Computed values

Hg2STe (P-4m2) / PBEsol0 / theoretical Eg (direct): 0.571 eV
S4Tl2ZnZr (C2/m) / HSE06@PBE / theoretical Eg (direct): 2.003 eV
Li2BiAsF12 (P-1), +0.5% uniaxial strain along [001] / PBE / distance from Li to its farthest first-shell neighbor: 2.139 Å / average Poisson strain: -0.060 %
C5Ge2Si6Ta (R3m) / SevenNet-0 (machine-learned potential) (remark: doubtful: it includes the strain energy of another functional's geometry) / ΔHf: 0.03 eV atom⁻¹
CuNiZn2 (Pmmm) / vdW-DF-cx / ΔHf: -0.21 eV atom⁻¹
Ag2AuIn2 (Aea2), pressurized to 8 GPa / PET-OMAD-S (machine-learned potential) / V/N: 18.9 Å3/atom
hexagonal ErSi2, under uniaxial strain of +2% in the [0001] direction, other dimensions fixed / PBEsol / uniaxial tensile stress (negative in compression): 1.879 GPa
Ag3In (P-3m1), +1.2% isotropic strain within the (0001) plane / r2SCAN (remark: without LO-TO splitting) / top zone-centre optical mode: 159 cm⁻¹